crystal & case & functional & remark & result \\
\hline
gallium arsenide (GaAs) & complex of a Si-for-As substitution and a Te-for-As substitution, charge 0, atom: Te with 4 Ga at 2.66 to 2.71 Å, part of the defect & r²SCAN ΔSCF & such values missed their lab check, which had only other elements; one k-point can split like atoms by about 0.3 eV & Te 3d binding energy minus that of tellurium substituting for arsenic in charge state +1 -0.28 eV; Te 3d BE shift due to initial-state effects, relative to the Te-on-As defect at q = +1 -0.27 eV; final-state screening term in ΔE$_{B}$(Te 3d) relative to Te_As(q = +1) -0.01 eV \\
cadmium telluride (CdTe) & complex of an Ag-for-Cd substitution and an In-for-Cd substitution, charge 0, atom: Te with 1 In at 2.80 Å, 1 Ag at 2.82 Å and 2 Cd at 2.85 to 2.86 Å, 2.8 Å from the defect & r²SCAN ΔSCF & such values missed their lab check, which had only other elements & Te 3d core-level binding energy shift from the defect-free crystal 0.12 eV; initial-state contribution to the Te 3d core-level shift relative to the perfect crystal 0.16 eV; ΔE$_{B}$(Te 3d) due to final-state effects (vs. the pristine host) -0.04 eV \\